Computed values

## Zr4C3N (space group #221)
SevenNet-0 (machine-learned potential) results
atomic volume: 13.0 A^3/atom

## TiPtS4 (space group #164), neutral Ti-on-S antisite defect (next to 3 Ti), pure-element reservoirs, 24-atom supercell
PET-OMAD-S (machine-learned potential) results
remark: doubtful: it includes the strain energy of another functional's geometry
defect formation energy: 2.67 eV

## Nb2C, (10-10) slab, ~8 Å thick
r2SCAN meta-GGA results
electronic DOS in a window of about ±0.2 eV centered on the Fermi energy: 0.744 states/eV per atom

## TiSiC2 (space group #186)
GGA-PBE results
remark: doubtful
mh* (harmonic average over directions): 1.616 m_e

## Ca2ZnSn (space group #38), (0 1 0) surface plane, 4.4 Å thin film
GGA-PBE results
E_surf: 0.62 J/m^2

## MnVO4 (space group #65), neutral Mn vacancy defect, simulation box of 24 atoms
GGA-PBEsol results
mean radial displacement of the defect's first coordination shell (positive outward): 0.147 Å
largest host-atom relaxation distance: 0.263 Å

## 3C-SiC (space group F-43m), (110) surface, 6.2 Å film, hydrogen-capped
PBE0@PBE results
theoretical E_gap: 4.08 eV
expt.: bulk SiC (3C, F-43m): band gap 2.36 eV (300 K)

## ordered GeS0.5Se0.5 (space group #11)
DFT-LDA results
mh* (harmonic average over directions): 0.458 m_e

## ZrMoTe8 (space group #89)
PET-OMat-S (machine-learned potential) results
atomic volume: 30.5 A^3/atom

## LaGe2NbO8 (space group #119)
GGA-PBEsol results
direction-averaged optical dielectric constant: 4.915
orientationally averaged refractive index in the long-wavelength limit: 2.217
refractive index difference ne − no: 0.126

## HfPtSi2 (space group #26)
GGA-PBEsol results
electronic DOS in a window of about ±0.2 eV centered on the Fermi energy: 0.470 states/eV per atom

## MgPb3O4 (space group #107)
HSE06@PBE results
theoretical E_gap: 3.03 eV

## ScGaO3 (space group #8)
GGA-PBE results
atomic volume: 11.7 A^3/atom

## AgFeGa4Se8 (space group C2), neutral Se vacancy (site 2 of 4), 28-atom cell, from the pure elements
GGA-PBE results
remark: doubtful
defect formation energy: 1.78 eV

## vacancy-ordered double perovskite Cs2SnCl6, neutral Cl vacancy defect, pure-element reservoirs, 36-atom supercell
GGA-PBEsol results
remark: doubtful: it includes the strain energy of another functional's geometry
defect formation energy: 2.23 eV

## ordered Si0.125Ge0.875 (space group #160), ε_biaxial = +1.6%, strain plane (111)
GGA-PBEsol results
lattice parameter a: 8.121 Å
lattice constant c: 9.719 Å

## ordered Cs0.75Rb0.25Cl (space group #229)
GGA-PBE results
theoretical E_gap: 5.15 eV

## ordered In0.25Ga0.5Al0.25Sb0.25As0.75 (space group #8)
GGA-PBE results
density: 4.905 g/cm³
⟨dNN⟩: 2.526 Å
lattice parameter a: 14.02 Å
b lattice parameter: 4.219 Å
lattice constant c: 7.296 Å
conventional-cell β: 100.0 °

## K2TaNbO6 (space group P4mm), neutral O vacancy (next to 2 Ta), 30-atom cell
GGA-PBE results
mean radial displacement of the defect's first coordination shell (positive outward): 0.133 Å
largest host-atom relaxation distance: 0.167 Å

## HfPt2S6 (space group #162), atomically thin sheet, layer count 1
r2SCAN+D3(BJ) results
CBM depth below vacuum: 4.67 eV

## YBiTe3 (space group #160), Te-site I (next to 3 Bi and 3 Y), 4.76% I doping, +0.8% biaxial strain in the (0001) plane
PBE+D3(BJ) results
lattice parameter a: 4.358 Å
lattice constant c: 30.55 Å
average of the 6 shortest interatomic distances from the doping site: 3.369 Å
volume change per atom: 0.066 %

## CuAu-ordered GaAlAs2 (space group P-4m2), P substituting for As, 1 in 16
revPBE+D3 results
remark: doubtful: it includes the strain energy of another functional's geometry
ΔE_sub: -0.21 eV

## Li3Ga2AlS3O3 (space group #1)
GGA-PBEsol results
average distance between S and its 6 nearest neighbours: 2.583 Å

## RhPt (space group #166), neutral Rh vacancy defect, simulation box of 32 atoms
GGA-PBEsol results
electronic DOS in a window of about ±0.4 eV centered on the Fermi energy: 1.553 states/eV per atom